Simulation summary

MnCa4O5 in C2/m | PBEsol+U, on the structure from r²SCAN+U | electronic dielectric constant 4.04
TlAgSe2O8 in C2/m | HSE | electronic dielectric constant 3.21 | lowest optical phonon frequency ω_opt(Γ) 26 cm⁻¹ | maximum zone-center phonon frequency with LO-TO splitting 985 cm⁻¹
GaSiTe in R-3m | r²SCAN | electronic dielectric constant 9.25
HgMg2S3 in Cmc2_1 | r²SCAN | electronic dielectric constant 4.79
V2Bi24O41 in P222 | r²SCAN | electronic dielectric constant 5.60 | lowest optical phonon frequency ω_opt(Γ) 21 cm⁻¹ | maximum zone-center phonon frequency with LO-TO splitting 819 cm⁻¹ | mean polar phonon frequency 48 cm⁻¹
scheelite WSrO4 | HSE | electronic dielectric constant 3.18 | lowest optical phonon frequency ω_opt(Γ) 76 cm⁻¹ | maximum zone-center phonon frequency with LO-TO splitting 955 cm⁻¹
CuLuO2 in R-3m | r²SCANh | electronic dielectric constant 4.44 | lowest optical phonon frequency ω_opt(Γ) 115 cm⁻¹ | maximum zone-center phonon frequency with LO-TO splitting 733 cm⁻¹
Ca2Nb2O7 in Fd-3m | HSE | electronic dielectric constant 4.63 | lowest optical phonon frequency ω_opt(Γ) -99 cm⁻¹ | maximum zone-center phonon frequency with LO-TO splitting 895 cm⁻¹
Ta2O5 in C2 | r²SCANh | electronic dielectric constant 5.12 | lowest optical phonon frequency ω_opt(Γ) -30 cm⁻¹ | maximum zone-center phonon frequency with LO-TO splitting 850 cm⁻¹ [measured: Ta2O5 (phase not stated): electronic permittivity = 4.84 (from refractive index squared)]
K5Li3Ti8O40As8 in P1 | r²SCANh | electronic dielectric constant 3.23 | lowest optical phonon frequency ω_opt(Γ) 35 cm⁻¹ | maximum zone-center phonon frequency with LO-TO splitting 972 cm⁻¹
tetragonal InTlTe2 in I4/mcm | r²SCAN | electronic dielectric constant 11.22
SnGaCuS4 in I-4 | r²SCANh | electronic dielectric constant 6.39 | lowest optical phonon frequency ω_opt(Γ) 89 cm⁻¹ | maximum zone-center phonon frequency with LO-TO splitting 387 cm⁻¹
MgAg2SiTe4 in I-42m | r²SCANh | electronic dielectric constant 7.27 | lowest optical phonon frequency ω_opt(Γ) 36 cm⁻¹ | maximum zone-center phonon frequency with LO-TO splitting 372 cm⁻¹
K2SrS2O8 in C2 | r²SCAN | electronic dielectric constant 2.48 | maximum zone-center phonon frequency with LO-TO splitting 1209 cm⁻¹
V3MgCu4KO13 in P2_1/m | PBEsol+U, on the structure from r²SCAN+U | electronic dielectric constant 4.81
pyrophanite (TiMnO3) in R-3 | HSE06, on the structure from r²SCAN+U | electronic dielectric constant 5.06
Al2SbP in I-42d | r²SCANh | electronic dielectric constant 8.67 | lowest optical phonon frequency ω_opt(Γ) 93 cm⁻¹ | maximum zone-center phonon frequency with LO-TO splitting 454 cm⁻¹
scheelite-type Mo2CeNaO8 in I-4 | HSE06, on the structure from r²SCAN+U | electronic dielectric constant 3.75
Lu2Ba2O5 in Ima2 | r²SCAN | electronic dielectric constant 3.79 | lowest optical phonon frequency ω_opt(Γ) 71 cm⁻¹ | maximum zone-center phonon frequency with LO-TO splitting 657 cm⁻¹
W2LaLiO8 in P-1 | r²SCANh | electronic dielectric constant 3.75 | lowest optical phonon frequency ω_opt(Γ) 71 cm⁻¹ | maximum zone-center phonon frequency with LO-TO splitting 984 cm⁻¹
Ga7Te10 in R32 | r²SCAN | electronic dielectric constant 8.57 | lowest optical phonon frequency ω_opt(Γ) 31 cm⁻¹ | maximum zone-center phonon frequency with LO-TO splitting 248 cm⁻¹ | largest eigenvalue of the static dielectric tensor 12.8
SrCa3O4 in Pm-3m | r²SCAN | electronic dielectric constant 3.53 | lowest optical phonon frequency ω_opt(Γ) 153 cm⁻¹ | maximum zone-center phonon frequency with LO-TO splitting 545 cm⁻¹
HfGe2O6 in C2/c | HSE | electronic dielectric constant 3.03 | lowest optical phonon frequency ω_opt(Γ) 66 cm⁻¹ | maximum zone-center phonon frequency with LO-TO splitting 1007 cm⁻¹
Na2Te2O7 in Imma | r²SCANh | electronic dielectric constant 3.32 | lowest optical phonon frequency ω_opt(Γ) 88 cm⁻¹ | maximum zone-center phonon frequency with LO-TO splitting 874 cm⁻¹